Within LDA+U, HfTiO4 in Pc is found to have an electron effective mass m* of 1.72 mₑ.

Within DFT-LDA, LiBeAs in P4/nmm (+2% uniaxial strain along [100], other dimensions held) is found to have an electron effective mass m* of 0.32 mₑ.